DFT results

Crystal & Space group & System & Theory & Remark & Result \\
\hline
BaScAuSe3 & P21/m, no. 11 & (0 1 0) facet, 4.1 Å film & r²SCAN & - & computed smallest direct gap 2.128 eV \\
Rh3NiGa2 & P-3m1, no. 164 & (11-20) facet, 8.4 Å film & r²SCAN & - & density of states within about 0.2 eV of the Fermi level 0.548 states/eV per atom; spin polarisation near the Fermi level -42.72 %; largest spin moment on one atom 1.043 μB \\
Cs2KRhF6 & Fm-3m, no. 225 & neutral antisite cesium on the potassium sublattice (Cs_K), 40-atom cell & HSE & - & computed widest gap near the Fermi level 4.446 eV; computed gap between filled and empty levels 4.446 eV \\
Pd4In3 & R-3 & - & HSEsol & - & density of states within about 0.4 eV of the Fermi level 0.288 states/eV per atom \\
PdCo2Ge2 & P4/mbm, no. 127 & (1 0 0) facet, 10.2 Å film & r²SCAN & doubtful & mean distance to the nearest neighbour 2.450 Å; distance between the film's outermost nuclei 8.995 Å; shortest distance between two atoms 2.397 Å \\
RbAu2PSe4 & I222 & (010) surface, 4.0 Å film & HSE & - & ionization potential 5.81 eV \\
Ni5Al & P-62m, no. 189 & (10-10) facet, 7.4 Å film & HSE & - & density of states within about 0.2 eV of the Fermi level 0.246 states/eV per atom; spin polarisation near the Fermi level 9.67 %; largest spin moment on one atom 0.910 μB \\
Nb2Mo4IrRh & Pm, no. 6 & - & r²SCAN & - & density of states within about 0.4 eV of the Fermi level 1.001 states/eV per atom; energy of mixing from NbMo2Ir and NbMo2Rh in the Ama2 structure -1.731 meV/atom \\